Be2Br6Cd (Pmm2) / rev-vdW-DF2 / formation energy: -0.93 eV/atom
Br6Na2Zr (P-31m) / DFT (r2SCAN) / high-frequency dielectric constant: 3.30
CaCo2Si2 (I4/mmm) / r2SCAN, for the best-conducting or the mean polarisation / energy of the first plasmon for the polarisation of highest conductivity or averaged over polarisations: 16.68 eV
CdSe2Tl2 (P-4m2) / r2SCAN+rVV10 / volume per atom: 28.7 Å^3/atom
As4Th3 (I-43d) / DFT-PBEsol / fully quasi-harmonic average linear thermal expansivity at 300 K using the PBEsol functional: 8.7 ppm/K / proportion of the expansion from γ > 0 modes offset by γ < 0 modes at 300 K in PBEsol: 0.0 %
Al3Ga2Pd (I4cm) / DFT (r2SCAN) / photon-energy span of the hyperbolic band: 0.00 eV / CIELAB chroma: 2 / CIE L*: 86 / a*: 0.00 / colour coordinate b*: -2 / lowest principal plasma energy: 3.16 eV
C2KO6Sm (R-3) / DFT (r2SCAN) / formation energy: -2.27 eV/atom
AuLi6Zn (Fm-3m) / a learned potential, Reuss's bound at 300 K, on a structure that the potential relaxed and DFT didn't / MLIP-predicted bulk modulus (Reuss average) at 300 K: 24.9 GPa
Cs2AlH5 (P4/mmm) / QSGW / computed bandgap energy: 5.37 eV
F2Hg2O2Se (P2/c) / the Bethe-Salpeter equation (on r2SCAN's bands) / total oscillator strength of the lowest bright exciton: 0.62 per nm³ / exciton singlet–triplet splitting: 604.0 meV / oscillator strength of the first bright exciton along its strongest polarization direction: 1.9 per nm³ / BSE-calculated electron–hole binding energy of the lowest-lying spin-singlet exciton: 0.779 eV / energy of the first bright exciton relative to the lowest singlet exciton: 163 meV / energy of the first non-dark singlet exciton relative to the lowest singlet: 0.000 meV
Ho4Si3S12 (R3c), temperature: 300 / Boltzmann equation in PET-OMat, on a structure that the potential relaxed and DFT didn't / direction-averaged lattice thermal conductivity at 300 K from the phonon BTE with a machine-learning interatomic potential: 0.49 W/(m·K) / maximum directional lattice thermal conductivity κ_lat at T = 300 K (BTE with MLIP force constants): 0.71 W/(m·K) / LTC in the most thermally resistive direction at 300 K from the phonon Boltzmann equation with MLIP force constants: 0.38 W/(m·K) / κL anisotropy (max/min) at 300 K from the phonon BTE with an ML potential: 1.87 / κL,avg (300 K, isotopically pure, BTE, MLIP): 0.49 W/(m·K) / MLIP-predicted mean relative line width of the phonon modes at 300 K from the Peierls-Boltzmann equation: 3.5 %
Ba3HfO5 (P4/mmm) / hybrid DFT (HSE06) / computed smallest direct gap: 4.13 eV
Be3PdS4 (P4_2/mmc) / DFT (r2SCAN) / formation energy: -1.02 eV/atom
HKO3Te (P2_1) / r2SCAN+rVV10 / maximum speed of sound in any direction: 4.38 km/s / minimum sound velocity over all directions: 1.49 km/s
Cl9Ge3KRb2 (P2_1/m) / r2SCAN+rVV10 / computed bandgap energy: 3.95 eV
CaGaSi (P-6m2) / r2SCAN, from the optical spectrum / free-carrier plasma energy: 4.50 eV
Ba2CeO6Pb (R-3) / r2SCAN+rVV10 / crystallographic density Dx: 7.33 g cm⁻³ / E_hull (compound itself excluded from the hull): -11 meV/atom / atomization energy per atom: 5.66 eV/atom
Hf3Rh4 (R-3) / DFT (r2SCAN) / volume per atom: 16.6 Å^3/atom
Br2ClLi3 (P-3m1) / r2SCAN, Reuss's bound at 300 K / bulk modulus in the Reuss approximation at T = 300 K from the r2SCAN meta-GGA: 24 GPa
AlSb (aluminum antimonide) (F-43m) / DD-r2SCANH with spin-orbit coupling / difference between the lowest direct and fundamental band gaps (E_dir − Eg) in DD-r2SCANH: 0.56 eV
CaIr2PSi (I4mm) / a learned potential, Reuss's bound at 300 K, on a structure that the potential relaxed and DFT didn't / MLIP-predicted bulk modulus (Reuss average) at 300 K: 158.7 GPa
Br5CaClGa2 (Pnma) / r2SCAN+rVV10 / total magnetic moment per atom: 0.00 μ_B/atom
TaRhP (Pnma) / DFT (r2SCAN) / rms electron velocity at the Fermi level: 2.98 10⁵ m/s / difference between the maximum and minimum plasma frequencies (r2SCAN): 0.09 eV
LuSiZn (P-6m2) / r2SCAN+rVV10 / formation energy: -0.63 eV/atom